Simulation summary

Bi2Sb2S3Te3, P substituting for S (next to 3 Sb) in a sheet, 1 in 6 by GGA-PBEsol (remark: doubtful) -> work function Φ 5.36 eV
rutile ruthenium(IV) oxide, (1 0 0) face, 11.2 Å thick layer by GGA-PBE -> work function Φ 5.75 eV; vs expt.: RuO2 (P42/mnm): work function 4.8 eV
LaIrP (I41md), (110) surface, 7.3 Å film by r²SCAN -> work function Φ 3.34 eV
NiAs-type titanium arsenide, (11-20) face, 7.2 Å thick layer by GGA-PBEsol -> work function Φ 4.35 eV
Nb2As3P (Cm, no. 8), (0 1 0) face, 8.3 Å thick layer by rev-vdW-DF2 (remark: doubtful) -> work function Φ 4.67 eV
C11b molybdenum disilicide, (1 0 0) face, 8.0 Å thick layer by LDA -> work function Φ 5.14 eV; vs expt.: MoSi2 (I4/mmm): work function 4.73 eV
YAuSn, (10-10) film, about 8 Å thick by HSE (remark: doubtful: this k-mesh is coarse for a metal) -> work function Φ 4.38 eV
SnGe4C (P3m1, no. 156), (11-20) face, 3.9 Å thick layer by GGA-PBEsol -> work function Φ 4.51 eV
Ti2TaMo3 (Cmmm, no. 65), (0 1 0) face, 6.9 Å thick layer by GGA-PBEsol -> work function Φ 4.75 eV
Ag, (0001) film, about 12 Å thick, with Au for the outermost Ag by GGA-PBEsol (remark: doubtful) -> work function Φ 5.07 eV
Al (Fm-3m), (001) surface, 10.0 Å film by LDA -> work function Φ 4.45 eV; vs expt.: work function 4.41 eV (fcc, (001) face)
CaMn2Ge2 (I4/mmm), (100) surface, 7.9 Å film by LDA -> work function Φ 3.88 eV
LiFeN (P63mc, no. 186), (11-20) face, 5.9 Å thick layer by BLYP (remark: doubtful) -> work function Φ 2.74 eV
CuZn (R-3m, no. 166), (11-20) face, 3.9 Å thick layer by r²SCAN -> work function Φ 3.98 eV
In3Sr (P63/mmc, no. 194), (0001) face, 7.5 Å thick layer by GGA-PBE -> work function Φ 3.03 eV
CsZrBr3 (P63/mmc, no. 194), (10-10) face, 6.9 Å thick layer by GGA-PBEsol -> work function Φ 2.58 eV
HfTiGeSi3 (C2, no. 5), (1 0 0) face, 8.6 Å thick layer by RPBE -> work function Φ 3.94 eV
zirconium, thin (11-20)-oriented layer, ~8 Å thick, outermost Zr replaced by Hf by WC -> work function Φ 2.74 eV
MoRu (P-6m2, no. 187), (11-20) face, 6.9 Å thick layer by r²SCAN -> work function Φ 4.13 eV
AuAg (R-3m, no. 166), (10-10) face, 6.8 Å thick layer by GGA-PBE -> work function Φ 4.75 eV
AgSe, (110) film, about 10 Å thick, with Te for the outermost Se by GGA-PBE -> work function Φ 5.36 eV
VNi2, (010) film, about 7 Å thick, with Cr for the outermost V by AM05 -> work function Φ 4.14 eV
PtNiGeSi (Pmn21, no. 31), (1 0 0) face, 7.1 Å thick layer by LDA -> work function Φ 4.85 eV
TiCrH (Amm2, no. 38), (0 1 0) face, 4.8 Å thick layer by GGA-PBEsol (remark: doubtful) -> work function Φ 3.96 eV